[r²SCAN] stannite-type Cu2ZnGeTe4, tin at the tellurium position, 1 in 16: substitution energy = 1.49 eV
[r²SCAN] FeRhPdZn (F-43m, No. 216): volume = 13.6 Å³ per atom
[LDA] L10 titanium aluminide, iron at the aluminum position, 1 in 16: density of states within about 0.4 eV of the Fermi level = 0.902 states/eV per atom
[PET-MAD-S 1.6 (machine-learned potential)] Sc3TiIr4 (110) (P4/mmm, No. 123), 4.4 Å film: surface energy = 2.02 J/m²
[HSE] Pb6SSe2Te3 (P1, No. 1), neutral lead-site vacancy (next to 2 Se and 4 Te), 24-atom cell: calculated widest gap near the Fermi level = 0.849 eV, calculated gap between filled and empty levels = 0.000 eV
[r²SCAN] Fe7Pt3Ni2 (P2/m, No. 10), molybdenum at the iron position (site 4 of 5), 1 in 14 (remark: doubtful: it includes the strain energy of another functional's geometry): substitution energy = 0.57 eV
[WC] ZrTaCo4 (F-43m, No. 216) (remark: doubtful: it includes the strain energy of another functional's geometry): energy of formation = -0.29 eV per atom
[GGA-PBEsol] Ta2Ge (Pnma, No. 62), silicon at the germanium position, 1 in 8: density of states within about 0.4 eV of the Fermi level = 0.380 states/eV per atom